Calculated properties

Calculations on a neutral vacant Co site in Sr2CoAuN (space group No. 123) (simulation box of 30 atoms) with r²SCAN+rVV10 (remark: doubtful) yield a spin polarisation near the Fermi level of -4.66 %, a net spin magnetization integrated over the cell of 1.526 μB and a largest local magnetic moment (spin contribution) of 1.353 μB.
Calculations on TaW3S2Se6 (space group No. 187) with r²SCAN+D3(BJ) yield a unit-cell parameter a of 3.301 angstrom and a unit-cell edge length c of 25.75 angstrom.